rhombohedral YOF [R-3m], Pd on Y's site | HSE06 (remark: this charge state isn't settled) | r_min(Pd–O), charge state q = +3: 1.88 Å | distance of the Pd atom from the lattice site, charge +3: 0.29 Å
tetragonal barium metatitanate, Pd_Ti | HSE06 (remark: the perfect host is probably unstable at 0 K) | r_min(Pd–O), charge state q = -3: 2.17 Å | distance of the Pd atom from the lattice site, charge -3: 0.10 Å
ordered Hf0.5Zr0.5O2 [P-1, no. 2], Pd_i, ordered alloy | DD-RSH-CAM | r_min(Pd–O), charge state q = +4: 1.93 Å | r_min(Pd–O), charge state q = +3: 1.95 Å | r_min(Pd–O), charge state q = +2: 1.97 Å | r_min(Pd–O), charge state q = +1: 2.11 Å | r_min(Pd–O), charge state q = 0: 2.09 Å | r_min(Pd–O), charge state q = -2: 2.13 Å